Si-Br bond scission by HF in the halogen-etched Si model cluster Si(SiH3)3-Br in water, 6 additional explicit H₂O, etchant at 1 mol L⁻¹, associative reaction path; r²SCAN-D4/SMD//B3LYP-D4 (remark: this method missed its lab check; in ωB97M-V/SMD it lies below a neighboring minimum, so is no barrier from that side); ΔG(separated reactants → TS2) at 25 °C with 2 H transfers in TS2 -5.1 kJ mol⁻¹